Calculated properties

Au4Pd4Zr (I4/mmm) by r2SCAN meta-GGA => ΔE_f -0.4 eV atom⁻¹
SnRh6Sb (Fm-3m) by r2SCAN meta-GGA => ΔE_f -0.2 eV atom⁻¹
SnAl2O4 (Ama2) by HSE06 hybrid DFT => ΔE_f -2.5 eV atom⁻¹
SiO2 (C2/m) by r2SCAN+rVV10 => ΔE_f -3.0 eV atom⁻¹ [measured: SiO2 (cristobalite): formation enthalpy -909.5 kJ/mol, or -3.142 eV/atom (298 K)]
ordered Zr13.5Ti0.5Te13 (P-6m2) by r2SCAN meta-GGA => ΔE_f -0.9 eV atom⁻¹
ordered ZnSn0.5Ge0.5N2 (Pmn21) by r2SCAN+rVV10 => ΔE_f -0.3 eV atom⁻¹
Rb4B9S9 (P-1) by r2SCAN meta-GGA => ΔE_f -0.9 eV atom⁻¹
Sc3PN (Cmcm) by r2SCAN meta-GGA => ΔE_f -1.5 eV atom⁻¹
Ir3MnCa2 (R-3m) by r2SCAN meta-GGA => ΔE_f -0.5 eV atom⁻¹
Sr5Ge2N6 (C2/c) by HSE06 hybrid DFT => ΔE_f -0.6 eV atom⁻¹
FeB-type YNi (Pnma) by r2SCAN meta-GGA => ΔE_f -0.4 eV atom⁻¹
In24AgAs7Se48 (P1) by r2SCAN+rVV10 => ΔE_f -0.5 eV atom⁻¹